Computed values

compound, space group, case, theory, result
Sc4Rh2CoZn, R-3m, "Ir_Rh, 1 of 8 replaced", PBEsol, substitution energy E_sub -0.20 eV
D022 titanium trialuminide, I4/mmm, "Au_Al (site 1 of 2), 1 of 27 replaced", r²SCAN, "unit cell dimension a 3.839 angstrom; c-axis lattice parameter 8.546 angstrom; ⟨dNN⟩ (dopant site, 12-fold coordination) 2.833 angstrom; volume change per atom 0.596 %"